Computed values

When the nonpolar orthorhombic Pbcn polymorph of Hf₀.₅Zr₀.₅O₂ at cation fractions of 9.38% Sc and 9.38% V (stress-free, one quasi-random Hf13Zr13Sc3V3O64 cell) is calculated with r2SCAN+rVV10, the effective coordination number of Sc is 5.7, the mean bond length at Sc sites is 2.095 Å, the effective coordination number of Hf is 5.7, the mean bond length at Hf sites is 2.072 Å, the effective coordination number of Zr is 5.7 and the mean bond length at Zr sites is 2.087 Å.
When the nonpolar orthorhombic Pbcn polymorph of HfO₂ at cation fractions of 6.25% Sc and 6.25% P (stress-free, one quasi-random Hf28Sc2P2O64 cell) is calculated with r2SCAN+rVV10, the effective coordination number of Sc is 5.8, the mean bond length at Sc sites is 2.090 Å, the effective coordination number of Hf is 5.7, the mean bond length at Hf sites is 2.075 Å, the effective coordination number of P is 5.7 and the mean bond length at P sites is 1.742 Å.
When the nonpolar orthorhombic Pbcn polymorph of HfO₂ at an Sc cation fraction of 6.25% and a compensating O-vacancy site fraction of 1.56% (clamped to the polar phase's (001) plane at -2% biaxial strain, in its own lowest orientation, one quasi-random Hf30Sc2O63 cell) is calculated with r2SCAN+rVV10, the effective coordination number of Sc is 5.4, the mean bond length at Sc sites is 2.074 Å, the effective coordination number of Hf is 5.7, the mean bond length at Hf sites is 2.071 Å, the effective coordination number of O is 2.9 and the mean bond length at O sites is 2.072 Å.
When scandium and tungsten co-doped ZrO₂, monoclinic P21/c polymorph, 6.25% and 3.12% of cation sites respectively (stress-free, one quasi-random Zr29Sc2WO64 cell) is calculated with r2SCAN+rVV10, the effective coordination number of Sc is 6.4, the mean bond length at Sc sites is 2.148 Å, the effective coordination number of Zr is 6.7, the mean bond length at Zr sites is 2.140 Å, the effective coordination number of W is 6.3 and the mean bond length at W sites is 1.968 Å.
We ran r2SCAN+rVV10 on tetragonal (P42/nmc) ZrO2 with Sc on 12.5% of the cation sites and W on 6.25% of the cation sites (stress-free, one quasi-random Zr26Sc4W2O64 cell) and found that its effective coordination number of Sc is 6.4, its mean bond length at Sc sites is 2.157 Å, its effective coordination number of Zr is 6.6, its mean bond length at Zr sites is 2.150 Å, its effective coordination number of W is 5.1 and its mean bond length at W sites is 1.875 Å.
When orthorhombic antipolar Hf₀.₅Zr₀.₅O₂ (space group No. 61, Pbca) containing scandium on 12.5% of its cation sites and charge-balancing oxygen vacancies on 3.12% of its O sites (clamped to the polar phase's (111) plane at +2% biaxial strain, in its own lowest orientation, one quasi-random Hf14Zr14Sc4O62 cell) is calculated with r2SCAN+rVV10, the effective coordination number of Sc is 6.2, the mean bond length at Sc sites is 2.146 Å, the effective coordination number of Hf is 6.6, the mean bond length at Hf sites is 2.135 Å, the effective coordination number of Zr is 6.5 and the mean bond length at Zr sites is 2.152 Å.